Computed values

Task: estimate the LAK on r²SCAN geometries result for an O atom (bonded to 1 In, 1 Ga and 2 Zn; 2.58 Å from the defect) at an O vacancy holding one H (charge -1; as H on metal; the missing O was bonded to 1 In, 1 Ga and 2 Zn; nearest metals Ga at 2.0 Å, In at 2.1 Å, Zn at 2.3 Å, Zn at 2.4 Å and In at 3.6 Å) in InGaZnO4 in the amorphous phase (remark: such values missed their lab check; a learned potential made the glass; it may ionize in a larger cell; metals trap two of the electrons, and in HSE06 such forms are almost never as stable as charge +1).
Answer: ¹⁷O C_Q 2.64 MHz